Calculated properties

Calculations on an In atom (bonded to 6 O; to 7 O without the defect; 3.65 Å from the defect) at interstitial H (charge -1; as a hydroxyl; nearest metals Zn at 2.3 Å, Ga at 2.4 Å, Zn at 2.6 Å, Ga at 2.7 Å and Zn at 2.7 Å) in a-InGaZnO4 with HSE06 on r²SCAN geometries (remark: such values missed their lab check, which had only other elements; a learned potential made the glass; the structure isn't a minimum in HSE06; it may ionize in a larger cell; metals trap two of the electrons, and in HSE06 such forms are almost never as stable as charge +1; includes a lasting rearrangement of the glass) yield a quadrupole coupling constant C_Q of ¹¹⁵In of 263 MHz. Calculations on an In atom (bonded to 7 O; 3.59 Å from the defect) at an O vacancy (charge 0; the missing O was bonded to 3 In; nearest metals In at 1.5 Å, In at 1.8 Å, In at 3.0 Å, In at 3.6 Å and In at 3.7 Å) in a-In2O3 with HSE06 on r²SCAN geometries (remark: such values missed their lab check, which had only other elements; a learned potential made the glass) yield a quadrupole coupling constant C_Q of ¹¹⁵In of -122 MHz.